Computed values

Q: What does DFT-LDA give for orthorhombic CuSn$_{2}$ZnO$_{4}$ in Imm2 (at 3 gigapascals)?
A: The density of states within about 0.2 eV of the Fermi level is 0.380 states/eV per atom and the largest spin moment on one atom is 0.000 μB.

Task: estimate the GGA-PBEsol result for monoclinic AlB$_{6}$N$_{4}$P$_{3}$ in Cm (remark: doubtful).
Answer: density of states within about 0.4 eV of the Fermi level 0.096 states/eV per atom

Q: What does LDA (VWN) give for cubic Fe$_{4}$C in Pm$\bar{3}$m (at the lattice parameters of V$_{4}$C)?
A: The net magnetic moment is 1.93 μB per atom.

Q: What does DFT-LDA give for monoclinic MoTiSe$_{3}$Te in P2$_{1}$/m?
A: The density of states within about 0.4 eV of the Fermi level is 0.360 states/eV per atom.